Computed values

* Cu2NF [P-4m2]: DFT-PBEsol mean density of states in a window of roughly ±0.4 eV centred on EF 0.356 states/eV per atom
* PtSeTe [Cm], S substituting for Se (site 2 of 3), 1 in 9: rev-vdW-DF2 mean density of states in a window of roughly ±0.4 eV centred on EF 0.350 states/eV per atom
* InGaNAs [P3m1], V_N^0 center, 36-atom cell: DFT-PBE mean density of states in a window of roughly ±0.4 eV centred on EF 0.157 states/eV per atom
* Y2PCl3 [P4/mmm], S_P center, 1 in 4: DFT-PBEsol mean density of states in a window of roughly ±0.4 eV centred on EF 0.132 states/eV per atom
* GST124 [R-3m], V_Sb^0 center, 28-atom cell: DFT-r2SCAN mean density of states in a window of roughly ±0.4 eV centred on EF 0.457 states/eV per atom
* dizirconium silicide [I4/mcm]: DFT-PBE mean density of states in a window of roughly ±0.4 eV centred on EF 0.568 states/eV per atom
* TiCrN2 [P4/mmm]: DFT-PBEsol mean density of states in a window of roughly ±0.4 eV centred on EF 0.502 states/eV per atom, spin polarization around the Fermi energy 20.85 %, largest local magnetic moment (spin contribution) 2.277 Bohr magnetons
* Ag2PtH4 [I4/mmm]: DFT-PBEsol mean density of states in a window of roughly ±0.4 eV centred on EF 0.052 states/eV per atom